An O atom (bonded to 1 In and 2 Ga; 3.48 Å from the defect) at an O vacancy (charge +2; the missing O was bonded to 3 In; nearest metals In at 2.3 Å, In at 2.5 Å, In at 2.7 Å, In at 3.2 Å and Ga at 3.5 Å) in amorphous InGaZnO4 cooled from the melt at 270 K/ps was studied in LAK on r2SCAN geometries (remark: such values missed their lab check; a learned potential made the glass), where its ¹⁷O QCC (C_Q) equals 4.68 MHz.